Calculated properties

Task: estimate the HSE06-D3(BJ)//r²SCAN+rVV10 result for tetrakis(dimethylamido)hafnium adsorbed on a full inhibitor layer of 3-hexyne (bound by hexyne + H* → C6H11*; 2.5 per nm²), less one molecule per cell, on amorphous HfO$_2$ surface bearing 6.7 OH groups per nm² (1.19 nm² cell) (remark: not checked against measurements; one patch of a glass that a learned potential made).
Answer: E$_{ads}$ of the molecule (negative = bound) -1.16 eV

Q: What does optB88-vdW//r²SCAN+rVV10 give for WF6 adsorbed on a full inhibitor layer of bis(dimethylamino)dimethylsilane (bound by SiMe2(NMe2)2 → SiC4H12N* + C2H6N*; 1.1 per nm²), less one molecule per cell, on bare TiN(100) (1.78 nm² cell) (remark: not checked against measurements; its electronic state is in doubt)?
A: The E$_{ads}$ of the molecule (negative = bound) is -3.53 eV.

Task: estimate the r²SCAN+rVV10 result for bis(2,4-dimethylpentadienyl)ruthenium adsorbed on a full inhibitor layer of acetic acid (bound by AcOH + OH* → C2H3O2* + H2O; 3.4 per nm²) on amorphous SiO$_2$ surface bearing 4.1 OH groups per nm² (1.45 nm² cell) (remark: not checked against measurements; one patch of a glass that a learned potential made; the slab has a lower form).
Answer: E$_{ads}$ of the molecule (negative = bound) -0.78 eV

Task: estimate the rev-vdW-DF2//r²SCAN+rVV10 result for bis(ethylcyclopentadienyl)ruthenium adsorbed on a full inhibitor layer of trichloro(propyl)silane (bound by Si(nPr)Cl3 + H* → SiC3H7Cl2* + HCl; 2.6 per nm²) on amorphous Si3N4 with 4.3 NH2 and 4.3 NH per nm² (1.16 nm² cell) (remark: not checked against measurements; one patch of a glass that a learned potential made; the slab has a lower form).
Answer: E$_{ads}$ of the molecule (negative = bound) -0.81 eV

Task: estimate the r²SCAN+rVV10 result for MoCl5 adsorbed on a full inhibitor layer of N,N-dimethylaniline (bound by PhNMe2 → C8H10N* + ½ H2; 2.0 per nm²), less one molecule per cell, on bare W(110) slab (1.48 nm² cell) (remark: not checked against measurements).
Answer: E$_{ads}$ of the molecule (negative = bound) -6.84 eV

Task: estimate the optB88-vdW//r²SCAN+rVV10 result for (diisopropylamino)silane adsorbed on a full inhibitor layer of butanethiol (bound by BuSH → C4H9S* + ½ H2; 5.9 per nm²) on bare Mo(110) slab (1.54 nm² cell) (remark: not checked against measurements).
Answer: E$_{ads}$ of the molecule (negative = bound) -0.57 eV

Task: estimate the rev-vdW-DF2//r²SCAN+rVV10 result for bis(ethylcyclopentadienyl)ruthenium adsorbed on a full inhibitor layer of acetylacetone (enol) (bound by Hacac + OH* → C5H7O2* + H2O; 3.1 per nm²), less one molecule per cell, on amorphous Ta$_2$O$_5$ surface bearing 4.7 OH groups per nm² (1.27 nm² cell) (remark: not checked against measurements; one patch of a glass that a learned potential made; the slab has a lower form).
Answer: E$_{ads}$ of the molecule (negative = bound) -0.97 eV

Task: estimate the optB88-vdW//r²SCAN+rVV10 result for (cyclopentadienyl)tris(dimethylamido)hafnium adsorbed on a full inhibitor layer of butanethiol (bound by BuSH → C4H9S* + ½ H2; 6.1 per nm²), less one molecule per cell, on bare Cu(111) (1.48 nm² cell) (remark: not checked against measurements).
Answer: E$_{ads}$ of the molecule (negative = bound) -1.01 eV

Task: estimate the optB88-vdW//r²SCAN+rVV10 result for H2O adsorbed on a full inhibitor layer of butylphosphonic acid (bound by BuPO3H2 + OH* → PC4H10O3* + H2O; 5.4 per nm²) on amorphous Al$_2$O$_3$ surface bearing 7.2 OH groups per nm² (1.11 nm² cell) (remark: r2SCAN+rVV10 missed its lab check on layers' densities and losses; one patch of a glass that a learned potential made; the reference surface relaxed to a lower form; the slab has a lower form).
Answer: E$_{ads}$ of the molecule (negative = bound) -0.45 eV

Task: estimate the optB88-vdW//r²SCAN+rVV10 result for HfCl4 adsorbed on a full inhibitor layer of hexanethiol (bound by HexSH → C6H13S* + ½ H2; 5.7 per nm²), less one molecule per cell, on bare Ru(0001) (1.57 nm² cell) (remark: not checked against measurements).
Answer: E$_{ads}$ of the molecule (negative = bound) -0.68 eV

Q: What does rev-vdW-DF2//r²SCAN+rVV10 give for MoO2Cl2 adsorbed on bare Pt(111) slab (1.07 nm² cell) (remark: this method missed its lab check on desorption; its electronic state is in doubt; the adsorbed molecule has a nearly broken bond)?
A: The E$_{ads}$ of the molecule (negative = bound) is -1.19 eV.

Task: estimate the optB88-vdW//r²SCAN+rVV10 result for tricarbonyl(trimethylenemethane)ruthenium adsorbed on amorphous InGaZnO$_4$ surface bearing 6.9 OH groups per nm² (1.16 nm² cell) (remark: not checked against measurements; one patch of a glass that a learned potential made; the slab has a lower form).
Answer: E$_{ads}$ of the molecule (negative = bound) -0.95 eV